First-principles data

Crystal & Symmetry & System & lab value & Method & Remark & Result \\
\hline
YbHgSn & P63mc & -2% biaxial strain in the (0001) plane & - & MACE-MPA-0 (machine-learned potential) & without LO-TO splitting & highest phonon wavenumber at q = 0 (without LO–TO splitting) 143 1/cm \\
wurtzite SiC & - & [11-20]–[1-100] shear strain: +4.5% & - & DFT (PBEsol) & - & elastic strain energy 12.82 meV/atom; σ$_{shear}$ 8.819 GPa \\
ScAsS2 & P1 & - & - & PET-MAD-S 1.6 (machine-learned potential) & - & E$_{form}$ -1.39 eV/atom \\
BiSeCl & P3m1 & - & - & r2SCAN+D3(BJ) & without LO-TO splitting & highest phonon wavenumber at q = 0 (without LO–TO splitting) 194 1/cm \\
Ca2PtRh3 & R-3m & - & - & PET-OMat-S (machine-learned potential) & without LO-TO splitting & highest phonon wavenumber at q = 0 (without LO–TO splitting) 244 1/cm \\
intermetallic Au$_{3}$AgZn$_{4}$ & R-3m, #166 & at a pressure of 20 GPa & - & DFT (PBEsol) & - & volume 13.7 Å³/atom \\
FeIr3 & P4/mmm & +3.6% biaxial strain in the (110) plane, other dimensions held & - & AM05 & - & mean density of states in a window of roughly ±0.4 eV centred on E$_{F}$ 1.158 states/eV per atom; largest atomic spin magnetic moment 2.673 Bohr magnetons \\
magnesium aluminum niobium oxide Mg$_{2}$AlNbO$_{6}$ & Fm-3m, #225 & - & - & hybrid DFT (HSE06) & - & computed bandgap energy 3.19 eV \\
yttrium aluminum silicide YAlSi$_{2}$ & P-3m1, #164 & - & - & SevenNet-l3i5 (machine-learned potential) & without LO-TO splitting & highest phonon wavenumber at q = 0 (without LO–TO splitting) 310 1/cm \\
magnesium indium oxide Mg$_{2}$In$_{2}$O$_{5}$ & R3m, #160 & +3% strain applied along the [0001] axis & - & PBEsol+D3(BJ) & - & elastic strain energy 5.722 meV/atom; uniaxial stress (+ tensile, − compressive) 4.714 GPa \\
P1 S3 Sc4 & Pm-3m, #221 & - & - & DFT (r2SCAN) & - & bulk elastic modulus 106 GPa \\
Al2 As1 Ga2 N3 & P3m1, #156 & at a pressure of 5 GPa & - & DFT (PBEsol) & - & computed bandgap energy 0.00 eV \\
ZrSnSi2CGe3 & Cm & - & - & DFT (r2SCAN) & - & volume 20.2 Å³/atom \\
S2 Sb2 Te1 & R-3m, #166 & (0001) biaxial strain, ε$_{∥}$ = +1.5%, ε$_{⊥}$ = 0 & - & DD-r2SCANH & - & computed bandgap energy 1.00 eV \\
Ba2ZrTiN4 & I-4 & - & - & DFT (PBEsol) & - & θ$_{D}$^el 302.4 K \\
intermetallic AuIn & I4$_{1}$/amd, #141 & - & AuIn (phase not stated): formation enthalpy = -10.8 kcal/mol (298.15 K) & DFT-LDA & - & E$_{form}$ -0.11 eV/atom \\
intermetallic W$_{2}$Mo$_{3}$ & R-3m, #166 & - & - & DFT (r2SCAN) & without LO-TO splitting & highest phonon wavenumber at q = 0 (without LO–TO splitting) 253 1/cm \\
Ag2 As1 Bi1 O6 & C2, #5 & - & - & SevenNet-0 (machine-learned potential) & - & volume 14.6 Å³/atom \\
cesium bromide CsBr & P6$_{3}$/mmc, #194 & initially P63/mmc & CsBr (CsCl type, Pm-3m): shear modulus = 8.9 GPa (single crystal, 286 K, Hill average of single-crystal constants, ultrasonic pulse), Poisson's ratio = 0.263 (single crystal, 286 K, Hill average of single-crystal constants, ultrasonic pulse), longitudinal speed of sound = 2.478 km/s (single crystal, 298 K, Hill average of single-crystal constants, ultrasonic pulse); CsBr (Pm-3m): Young's modulus = 22 GPa & DFT (r2SCAN) & - & G$_{VRH}$ 5.05 GPa; E$_{VRH}$ 13.27 GPa; energy per atom referenced to the CsCl-type structure 20.56 meV/atom; Hill-averaged Poisson ratio 0.315; longitudinal sound speed in the polycrystalline material 2.264 km/s \\
C2 Ge3 Sn3 & R3m, #160 & - & - & rSCAN & doubtful: it includes the strain energy of another functional's geometry & E$_{form}$ 0.47 eV/atom \\
Ge1 In2 Mg1 N4 & I-42m, #121 & - & - & DFT (PBEsol) & doubtful & static k value 11.6 \\
lithium silver aluminum selenide LiAgAl$_{2}$Se$_{4}$ & I-42m, #121 & [110]–[001] shear strain: +1.8% & - & DFT (PBEsol) & - & static k value 8.4 \\
aluminum antimonide AlSb & P4$_{2}$/mnm, #136 & -1.5% strain applied along the [110] axis & - & DFT (r2SCAN) & - & average Poisson strain 0.460 % \\
As4 Si1 Sn1 Zn2 & I-4, #82 & - & - & DFT (PBEsol) & - & volume 23.1 Å³/atom \\
magnesium indium aluminum oxide MgInAlO$_{4}$ & Imma, #74 & - & - & DD-r2SCANH & - & computed bandgap energy 5.99 eV \\
Ga2 Se2 Te2 Zn1 & C2, #5 & - & - & PBEsol+U+D3(BJ)-ATM & - & harmonic mean of the directional hole effective masses 0.189 m0; G$_{VRH}$ 24.83 GPa; E$_{VRH}$ 62.61 GPa; highest Γ-point phonon frequency of the simulation cell 239.9 1/cm; Hill-averaged Poisson ratio 0.261; longitudinal sound speed in the polycrystalline material 3.663 km/s \\
lead cadmium tin selenide PbCdSn$_{2}$Se$_{4}$ & P2/m, #10 & - & - & DFT-LDA & - & G$_{VRH}$ 28.51 GPa; E$_{VRH}$ 74.17 GPa; Hill-averaged Poisson ratio 0.301; longitudinal sound speed in the polycrystalline material 3.724 km/s; polycrystalline transverse sound velocity 1.988 km/s; θ$_{D}$^el 225.8 K \\
Li5 P1 S1 & P4/mmm, #123 & - & - & PET-OMat-S (machine-learned potential) & - & bulk elastic modulus 40 GPa \\
Ag2 In2 Se1 Te3 & C2, #5 & - & - & LAK & doubtful: it includes the strain energy of another functional's geometry & E$_{form}$ -0.46 eV/atom \\
Se5 Te3 W4 & P3m1, #156 & +2% strain applied along the [1-100] axis & - & r2SCAN+rVV10 & - & elastic strain energy 4.565 meV/atom; uniaxial stress (+ tensile, − compressive) 3.219 GPa \\
LiNbO3-type ZnGeO$_{3}$ & - & +2% strain applied along the [11-20] axis & - & DFT (r2SCAN) & - & static k value 18.9 \\
intermetallic LaIr & P6$_{3}$/mmc, #194 & - & - & MACE-MPA-0 (machine-learned potential) & - & E$_{form}$ -0.75 eV/atom \\